formula; space group; theory; random phase approximation correction to the energy above the starting structure [meV atom⁻¹]; RPA relative energy (starting structure as zero) [meV atom⁻¹]
AlVO4-type AlPO4; P-1; the RPA on two polymorphs; 0.0; 0.0
ordered Mg0.25Zn0.75S; P-43m; the RPA on two polymorphs; 0.0; 0.0